DFT results

crystalline InGaZnO4 (R3m) at a substitutional Ti doping level of 3.1×10²¹/cm³ (In-site fraction 25%), crystal with separate Ga and Zn layers, neutral dopants in a periodic supercell, undoped r2SCAN lattice parameters, without SOC
functional: LAK on r2SCAN geometries
remark: the same calculation in HSE06 missed its lab check; dopant states pin the Fermi level, so the carrier count is an estimate
Fermi level position with respect to the valence band edge (EF − Ev): 2.800 eV
optical band gap widening: 0.822 eV

germanium (space group Fd-3m) substitutionally doped with antimony to 8.1×10²⁰ atoms/cm³ (1.85 atomic percent), periodically doped with neutral impurities, r2SCAN cell parameters from before doping, excluding SOC, CB edge read at the L point
functional: LAK on r2SCAN geometries
remark: the same calculation in HSE06 missed its lab check; the sampled k-points may miss some valleys
Fermi level position with respect to the valence band edge (EF − Ev): 1.135 eV
optical band gap widening: 0.378 eV
optical effective mass of electrons m*_opt: 0.189 mₑ
bare free-carrier plasmon energy: 2.43 eV

Se-substituted InP (F-43m, 3.7% Se occupancy on the P site, 7.3×10²⁰ cm⁻³), neutral dopants in a periodic supercell, lattice constants fixed at the undoped r2SCAN+rVV10 values, without SOC
functional: LAK on r2SCAN geometries
remark: the same calculation in HSE06 missed its lab check; the Fermi level is uncertain; the sampled k-points may miss some valleys
Fermi level position with respect to the valence band edge (EF − Ev): 2.432 eV
optical band gap widening: 0.918 eV

S-substituted InAs (F-43m, 3.12% S occupancy on the As site, 5.6×10²⁰ cm⁻³), neutral dopants in a periodic supercell, lattice constants fixed at the undoped r2SCAN+rVV10 values, without SOC
functional: LAK on r2SCAN geometries
remark: the same calculation in HSE06 missed its lab check; the sampled k-points may miss some valleys
Fermi level position with respect to the valence band edge (EF − Ev): 1.754 eV
optical band gap widening: 1.273 eV
optical effective mass of electrons m*_opt: 0.258 mₑ
bare free-carrier plasmon energy: 1.72 eV

Nb-doped β-Ga2O3 (C2/m, 4.17% of Ga sites substituted, 1.6×10²¹ cm⁻³), periodically repeated neutral dopants, site with 6 O neighbors and point symmetry m, r2SCAN lattice constants of the pristine host, no SOC
functional: LAK on r2SCAN geometries
remark: the same calculation in HSE06 missed its lab check; dopant states pin the Fermi level, so the carrier count is an estimate
Fermi level position with respect to the valence band edge (EF − Ev): 4.024 eV
optical band gap widening: 0.784 eV

O-site-doped In2O3 (Ia-3) with [F]/([F] + [O]) = 2.08% (9.5×10²⁰ cm⁻³), neutral dopants arranged periodically, fixed undoped r2SCAN cell, without spin-orbit interaction
functional: TASK on r2SCAN geometries
remark: the same calculation in HSE06 missed its lab check
Fermi level position with respect to the valence band edge (EF − Ev): 3.701 eV
optical band gap widening: 1.046 eV
optical effective mass of electrons m*_opt: 0.398 mₑ
bare free-carrier plasmon energy: 1.82 eV

ZnO (P63mc) with Si on 6.25% of the Zn sites (2.6×10²¹ cm⁻³), periodic array of neutral dopants, at the undoped r2SCAN lattice, no spin-orbit coupling
functional: DFT-r2SCAN
remark: the same calculation in HSE06 missed its lab check; the Fermi level is uncertain
Fermi level position with respect to the valence band edge (EF − Ev): 3.225 eV
optical band gap widening: 2.338 eV

Si-substituted InP (F-43m, 3.12% Si occupancy on the In site, 6.1×10²⁰ cm⁻³), neutral dopants in a periodic supercell, lattice constants fixed at the undoped r2SCAN+rVV10 values, without SOC
functional: TASK on r2SCAN geometries
remark: the same calculation in HSE06 missed its lab check; the band is ill-defined at some k-points; the Fermi level is uncertain; the sampled k-points may miss some valleys
Fermi level position with respect to the valence band edge (EF − Ev): 2.481 eV
optical band gap widening: 0.743 eV